Calculated properties

| Crystal | Symmetry | Case | Functional | Result |
|---|---|---|---|---|
| CuLa4Zn | P4/mmm | - | PBEsol | DOS within ~0.4 eV of EF 1.210 states/eV per atom |
| (0001)-oriented In2Te3 surface | R-3c | 13.3 Å thin film | PET-OMAD-S (machine-learned potential) | specific surface energy 0.01 J m⁻² |